DFT results

Within r2SCAN+rVV10 with HSE06 band edges, Mg vacancy in MgCdSe2 (space group P-4m2) (in the growth that favours it most) is found to have a formation energy in the +4 charge state with the Fermi level at the valence band maximum of 2.11 eV, a formation energy in the +3 charge state with the Fermi level at the valence band maximum of 1.49 eV, a formation energy in the +2 charge state with the Fermi level at the valence band maximum of 1.31 eV, a formation energy in the 0 charge state with the Fermi level at the valence band maximum of 2.64 eV, a formation energy in the -1 charge state with the Fermi level at the valence band maximum of 3.04 eV and a formation energy in the -2 charge state with the Fermi level at the valence band maximum of 4.58 eV.
Si on B's site in Sr3B2S6 (space group C2/c) (in the growth that favours it most) was studied in r2SCAN with HSE06 band edges, where its formation energy in the +1 charge state with the Fermi level at the valence band maximum equals 0.09 eV, its formation energy in the 0 charge state with the Fermi level at the valence band maximum equals 1.87 eV and its formation energy in the -1 charge state with the Fermi level at the valence band maximum equals 4.10 eV.